According to a mean-field microkinetic model on RPBE//rev-vdW-DF2 (worse than guessing on published processes), thermal ALD of Ru on Ru(0001) using RuOF4 and CO (doses: 10 Pa for 2 s then 100 Pa for 10 s, with 5 s purges) (remark: this model missed its lab check; etching; that may be false, as this functional puts deposition too far uphill; etching may be this functional's error) has a net Ru gain per ALD cycle at a substrate temperature of 400 °C of -1.2 atoms/nm².